Computed values

formula, system, method, remark, Co solute magnetic moment [Bohr magnetons]
cobalt on the Ni sublattice at the Σ3 (112)[1-10] symmetric tilt grain boundary in NiAl with the CsCl structure, boundary loaded with 4.98 solute atoms per nm², r²SCAN, the solute's site lies off the boundary plane; the functionals differ on the solute's moment, 1.08
cobalt on the Al sublattice at the Σ3 (112)[1-10] symmetric tilt grain boundary in RuAl with the CsCl structure, boundary loaded with 2.29 solute atoms per nm², LDA, the functionals differ on the solute's moment, 0.43